At the PBE0-D3(BJ)/SMD//B3LYP-D4 level, the NH3-facilitated splitting of the Si–N linkage of Si(NH2)F2-N(SiH3)2 (a molecular model of silicon nitride) by water in aqueous media (3 added explicit waters, c(etchant) = 1 mol/L, along the associative path) (remark: this method missed its lab check; in ωB97M-V/SMD it lies below a neighboring minimum, so is no barrier from that side) shows a Gibbs energy of the second transition state relative to the separated reactants (2 H transfers, 25 °C) of 18.9 kJ/mol and a Gibbs energy of the fifth transition state relative to the separated reactants (H transfer, 25 °C) of -19.1 kJ/mol.
At the PBEsol on HSE06 geometries level, the complex formed by B-site Be and B-site Al in hexagonal BN (at the measured lattice, charge 0, spin 1/2, about C1 symmetry, nucleus: Al with 4 N at 1.75 to 2.03 Å, part of the defect, 1.79 Å from the atom with the most spin) (remark: the isotropic part lacks core polarization) shows an isotropic ²⁷Al hyperfine coupling a of -26.1 MHz and an axial ²⁷Al hyperfine coupling b (A∥ = a + 2b) of 4.35 MHz.
According to DD-RSH-CAM, Rh on Mg's site in MgZn7Se8 [F-43m] (an ordered alloy) has a highest stable charge of 1 e and a lowest stable charge of -1 e.
At the r²SCAN level, an In atom (neighbours O at 2.07, 2.08, 2.17, 2.23 and 2.24 Å; nearest metal Zn at 3.08 Å; 3.94 Å from the defect) at an O vacancy (charge +2; the missing O was bonded to 3 In and 1 Zn; nearest metals In at 2.0 Å, Zn at 2.3 Å, In at 2.4 Å, In at 2.7 Å and In at 3.5 Å) in amorphous In-Zn oxide (In:Zn = 1:3) (remark: such values missed their lab check, which had only other elements; a learned potential made the glass; includes a lasting rearrangement of the glass; the sign means little, as η is near 1) shows a quadrupole coupling C_Q of ¹¹⁵In of 305 MHz and a field-gradient asymmetry η of 0.93.
At the harmonic transition-state theory on RPBE//rev-vdW-DF2 level, the reaction Ru(Me-amd)2(CO)2* → Ru(Me-amd)2(CO)* + CO* on Al-terminated RuAl(100) precovered with 22.3 Ru per nm² (1.61 nm² cell, Me-amd: N,N'-dimethylacetamidinate) (remark: an adsorbed state may be short-lived; the program warned about an electronic state; the search may have missed a lower arrangement of the layer; may be too fast, as any rise to the separated fragments isn't counted) shows a log10 of the forward rate constant in s⁻¹ (200 °C) of 10.7, a log10 of the forward rate constant in s⁻¹ (300 °C) of 11.2 and a log10 of the forward rate constant in s⁻¹ (400 °C) of 11.5.
At the r²SCAN level, an O atom (bonded to 1 Ga and 2 Zn at 1.81 to 1.94 Å) in amorphous indium gallium zinc oxide with an atomic ratio of In:Ga:Zn = 1:3:6 (no defects, quench #7) (remark: such values missed their lab check; a learned potential made the glass) shows a quadrupole coupling C_Q of ¹⁷O of 4.31 MHz and a field-gradient asymmetry η of 0.69.
According to r²SCAN, Mg migration by the interstitial mechanism in Ta4N5 [I4/m] has a Bader charge of Mg (at the transition state) of 1.72 e, a magnetic moment of Mg (at the transition state) of 0 μB, a relaxation volume (at the transition state) of 11.6 Å³ and a shortest Mg-N distance (at the transition state) of 2.07 Å.
At the r²SCAN level, an In atom (bonded to 5 O; 2.56 Å from the defect) at interstitial H (charge +1; as a hydroxyl; nearest metals In at 2.6 Å, Ga at 2.6 Å, Ga at 2.7 Å, In at 2.9 Å and In at 2.9 Å) in amorphous In-Ga-O with In:Ga = 3:1 (remark: such values missed their lab check, which had only other elements; a learned potential made the glass) shows a quadrupole coupling C_Q of ¹¹⁵In of 179 MHz and a field-gradient asymmetry η of 0.37.